crystal  system  functional  remark  result
hydroxylated monoclinic ZrO2(-111), with 4.5 bridging OH per nm²  reaction O-H* + GaMe3 → O-GaMe2* + CH4 (first ligand exchange), 1.33 nm² cell  r2SCAN+rVV10  -  Bader charge on the reacting H atom in the transition state 0.43 e; Bader charge on the reacting Ga atom in the transition state 1.47 e; Bader charge on the reacting C atom in the transition state -0.49 e
amorphous Si3N4 with 4.3×10¹⁴ cm⁻² NH2 and 4.3×10¹⁴ cm⁻² NH  reaction N-H* + SiMe2(tBu)(NMe2) → N-SiMe2(tBu)* + HNMe2 (SiMe2(tBu)(NMe2) = (tert-butyl)(dimethylamino)dimethylsilane), 1.16 nm² cell  r2SCAN+rVV10  one patch of a glass that a learned potential made; the slab has a lower form  Bader charge on the reacting H atom in the transition state 0.50 e; Bader charge on the reacting Si atom in the transition state 2.92 e
methylated amorphous SiO2 (a model of SiOCH), with 2.8 Si-CH3 and 1.4 OH per nm²  reaction [C4H9O3P]H* + MoCl5 → [C4H9O3P]MoCl4* + HCl at a full inhibitor layer of butylphosphonic acid (bound by BuPO3H2 + OH* → PC4H10O3* + H2O; 0.7 per nm²), 1.45 nm² cell  r2SCAN+rVV10  one patch of a glass that a learned potential made; the slab may have a lower form  Bader charge on the reacting H atom in the transition state 0.49 e; Bader charge on the reacting Mo atom in the transition state 2.18 e; Bader charge on the reacting Cl atom in the transition state -0.56 e
non-crystalline HfO2 with 6.7 surface OH groups per square nanometer  reaction O-H* + HfI4 → O-HfI3* + HI at a full inhibitor layer of aniline (bound by aniline + OH* → C6H6N* + H2O; 4.2 per nm²), 1.19 nm² cell  r2SCAN+rVV10  one patch of a glass that a learned potential made  Bader charge on the reacting H atom in the transition state 0.14 e; Bader charge on the reacting Hf atom in the transition state 2.32 e; Bader charge on the reacting I atom in the transition state -0.10 e
hydroxylated α-Al2O3(0001) with 15.3 bridging OH/nm²  reaction O-H* + Hf(OMe)4 → O-Hf(OMe)3* + MeOH (first ligand exchange), 1.37 nm² cell  r2SCAN+rVV10  -  Bader charge on the reacting H atom in the transition state 0.65 e; Bader charge on the reacting Hf atom in the transition state 2.71 e